Mg2Cd2ZnS5 (Cm) was studied in SevenNet-l3i5 (machine-learned potential) (remark: without LO-TO splitting), where its highest optical phonon frequency at Γ equals 339 cm^-1.

Within PET-OMat-S (machine-learned potential), orthorhombic AuCu₃ (Pmmm, #47) (remark: without LO-TO splitting) is found to have a highest optical phonon frequency at Γ of 217 cm^-1.

Within PET-OMat-S+D3(BJ) (machine-learned potential), HgPtCl6 (C2/m) (remark: without LO-TO splitting) is found to have a highest optical phonon frequency at Γ of 328 cm^-1.

Within PET-OMat-S (machine-learned potential), rhombohedral CaCu₂Si (R-3m, #166) (remark: without LO-TO splitting) is found to have a highest optical phonon frequency at Γ of 338 cm^-1.

Ti3Mo2Pt (P4/mmm) was studied in EAM (force field) (remark: without LO-TO splitting), where its highest optical phonon frequency at Γ equals 248 cm^-1.

trigonal Ru₅Ni₃ (P3m1, #156) was studied in SevenNet-l3i5 (machine-learned potential) (remark: without LO-TO splitting), where its highest optical phonon frequency at Γ equals 278 cm^-1.

tetragonal Ru₂Ni₂Cu (I4/mmm, #139) was studied in PET-OMat-S (machine-learned potential) (remark: without LO-TO splitting), where its highest optical phonon frequency at Γ equals 266 cm^-1.

Within DFT (PBEsol), hexagonal Mg₃RuRh₂Sn₃ (P-62m, #189) (remark: without LO-TO splitting) is found to have a highest optical phonon frequency at Γ of 277 cm^-1.